Simulation summary

Crystal	System	Method	Remark	Result
OH-terminated α-cristobalite SiO2(101) with 4.9 single Si-OH groups per nm²	band of the Si-O stretch of O bonded to Mo and Si (mixed with the Si-O stretch of OH bonded to Si; Mo-O stretch of O bonded to Mo and Si; one mode per cell) at the reacting site after the step O-MoCl4* + N2H4 → O-MoCl3(NHNH2)* + HCl (earlier: MoCl5 binds at O-H and loses Cl as HCl), 1.6 nm² cell	PBEsol	the product may have lower forms	mean bond distance of the stretching bonds 1.636 Å
AlN(10-10) passivated with one OH group on every outermost Al and one H atom on every outermost N	band of the O-H stretch of weakly hydrogen-bonded OH bonded to Al (4 modes per cell) at the reacting site before the step O-H* + HfCl4 → O-HfCl3* + HCl, 0.9 nm² cell	r2SCAN+rVV10	-	mean bond distance of the stretching bonds 0.965 Å; interatomic force constant along the bond axis, from the Cartesian Hessian 48.5 eV/Å²; hydrogen-to-oxygen distance in the hydrogen bond 2.35 Å
pristine Ru(0001) slab	band of the C-O stretch of CO bonded to Ru (mixed with the C-O stretch of CO bonded to W; one mode per cell) at the reacting site after the step W(CO)6 → W(CO)5* + CO*, 1.0 nm² cell	PBEsol	the product may have lower forms	mean bond distance of the stretching bonds 1.159 Å
pristine W(110) slab	band of the C-H stretch of CH3 bonded to N (the higher in wavenumber of 2 such; 2 modes per cell) at the reacting site after the step SiMe3(NMe2) → SiMe3* + NMe2*, 1.1 nm² cell	rev-vdW-DF2	the product may have lower forms	mean bond distance of the stretching bonds 1.109 Å